Simulation summary

Al$_3$O$_3$N in non-crystalline form, reaction Al-N + NH3 → Al-NH2 + H-N of one molecule with one Al-N bond, mean over 2 typical bonds; rev-vdW-DF2 on r2SCAN+rVV10 geometries (remark: barely checked against measurements; a learned potential made the glass; probably about 0.2 eV too low, to judge by coupled cluster on molecules; the search is unsure in glasses with a metal; the molecule may have easier ways to react; at some sites the attacked bond doesn't fully break; at some sites it includes a lasting rearrangement of the glass); TS energy (relative to the isolated molecule and bare glass): 3.65 eV
amorphous SiO$_2$ surface with an F coverage of 4.1 nm⁻², etch step (*O)2SiF2 + Cl(g) → (*O)SiClF2 + *O• (Cl• breaking the Si-O back bond, from the Si side), at a site where one Si atom starts bonded to F at 1.56, F at 1.58, O at 1.60, O at 1.61 Å, 1.45 nm² cell; HSE06-D3(BJ)//r2SCAN+rVV10 (remark: this method missed its lab check on barriers; a lower path may exist; one patch of a glass that a learned potential made; one site of one small amorphous model; semilocal DFT tends to lower or remove radicals' barriers; the surface is metastable, as it has a lower form; without the halogen atom's spin-orbit coupling); E$_{TS}$ relative to the separated reactants: 1.63 eV
LaAlO$_3$ in non-crystalline form, reaction La-O + H2 → La-H + H-O of one molecule with one La-O bond, at one 2.4 Å bond picked for a low transition state, with the attacked La bonded to 7 O, and the leaving O to 1 Al and 2 La at angles of 102° and 125° to the bond; r2SCAN+rVV10 (remark: barely checked against measurements; a learned potential made the glass; probably about 0.2 eV too low, to judge by coupled cluster on molecules; the search is unsure in glasses with a metal); TS energy (relative to the isolated molecule and bare glass): 0.38 eV; activation barrier ΔE‡ referenced to the molecule's most stable precursor state at the bond: 0.10 eV
a-Si:H (10% H, H$_{12}$Si$_{108}$ cell), reaction Si-Si + H2S → Si-SH + H-Si of one molecule with one Si-Si bond, lowest found in a search over such bonds; rev-vdW-DF2 on r2SCAN+rVV10 geometries (remark: barely checked against measurements; a learned potential made the glass; some cells of the glass have a lower form; probably about 0.2 eV too low, to judge by coupled cluster on molecules); TS energy (relative to the isolated molecule and bare glass): 0.25 eV
hydrogenated amorphous silicon carbide (SiC:H) with 42% H (modelled as Si40C44H60), reaction Si-C + H2S → Si-SH + H-C of one molecule with one Si-C bond, at one 1.9 Å bond picked as typical, with the attacked Si bonded to 4 C, and the leaving C to 2 H and 2 Si at angles of 106°, 108° and 109° to the bond; PBE0-D3(BJ) on r2SCAN+rVV10 geometries (remark: barely checked against measurements; the glass is a bond-switching model; other bonds change too; probably about 0.2 eV too low, to judge by coupled cluster on molecules; the highest of 2 saddles); TS energy (relative to the isolated molecule and bare glass): 3.43 eV; activation barrier ΔE‡ referenced to the molecule's most stable precursor state at the bond: 3.16 eV
Si(001)-(2×1):H with rebonded SB steps, reaction SiH3(g) + H* → SiH4(g) (abstraction by a radical) at a surface Si atom that is rebonded to a step, 4.73 nm² cell; rev-vdW-DF2//r2SCAN+rVV10 (remark: r2SCAN+rVV10 missed its lab check on barriers; a barrierless path may exist); TS energy vs. separated reactants: -0.19 eV; energy barrier of the reverse surface reaction, from adsorbed products: 0.58 eV
GeSe in non-crystalline form, reaction Ge-Se + HF → Ge-F + H-Se of one molecule with one Ge-Se bond, lowest found in a search over such bonds; r2SCAN+rVV10 (remark: barely checked against measurements; a learned potential made the glass; probably about 0.2 eV too low, to judge by coupled cluster on molecules; the attacked bond doesn't fully break); TS energy (relative to the isolated molecule and bare glass): 0.19 eV
wurtzite-phase ZnO(10-10) carrying 3.0 terminal OH/nm², 3.0 bridging OH/nm² and 3.0 H$_2$O/nm², reaction O-H* + InMe3 → O-InMe2* + CH4 (first ligand exchange), 1.34 nm² cell; RPBE//r2SCAN+rVV10 (remark: r2SCAN+rVV10 missed its lab check on barriers); TS energy vs. separated reactants: 0.66 eV; energy barrier of the reverse surface reaction, from adsorbed products: 1.83 eV
m-HfO$_2$(-111) (clean), reaction ZrCp(NMe2)3 → Zr(C5H5)(NMe2)2* + NMe2* (dissociative adsorption), 1.31 nm² cell; ωB97M-V//r2SCAN+rVV10 (remark: r2SCAN+rVV10 missed its lab check on barriers); TS energy vs. separated reactants: -2.26 eV; reverse reaction barrier: 1.41 eV
HfSiO$_4$ in non-crystalline form, reaction Hf-O + H2S → Hf-SH + H-O of one molecule with one Hf-O bond, at one 2.09 Å bond picked for a low transition state, with the attacked Hf bonded to 6 O, and the leaving O to 3 Hf at angles of 97° and 151° to the bond; PBE0-D3(BJ) on r2SCAN+rVV10 geometries (remark: barely checked against measurements; a learned potential made the glass; other bonds change too; probably about 0.2 eV too low, to judge by coupled cluster on molecules; the search is unsure in glasses with a metal; the attacked bond doesn't fully break); TS energy (relative to the isolated molecule and bare glass): -0.27 eV; activation barrier ΔE‡ referenced to the molecule's most stable precursor state at the bond: 0.84 eV
As$_2$Se$_3$ in non-crystalline form, reaction Se-Se + H2O → Se-OH + H-Se of one molecule with one Se-Se bond, mean over 3 typical bonds; rev-vdW-DF2 on r2SCAN+rVV10 geometries (remark: barely checked against measurements; a learned potential made the glass; probably about 0.2 eV too low, to judge by coupled cluster on molecules; many such bonds gave no path); TS energy (relative to the isolated molecule and bare glass): 1.49 eV; activation barrier ΔE‡ referenced to the molecule's most stable precursor state at the bond: 1.87 eV
θ-TaN(0001), with a full layer of NH in the places of the next N, reaction N-H* + MoO2Cl2 → N-MoO2Cl* + HCl (first ligand exchange), 0.89 nm² cell; r2SCAN+rVV10 (remark: this method missed its lab check on barriers; a higher saddle may lie on the way; a lower path may exist; its electronic state is in doubt); TS energy vs. separated reactants: 0.04 eV